Calculated properties

At the HSE06 level, Sn on Si's site near the interface of SiO2 on Si0.75Ge0.25(001) strained to Si (1.1 Å into the amorphous SiO2 from interface 1, at a site bonded to 4 O) (remark: one site in one model; this method missed its lab check) shows a one third of the trace of the 119Sn hyperfine tensor A, atom with the most spin, charge state -1 of -15699.7 MHz.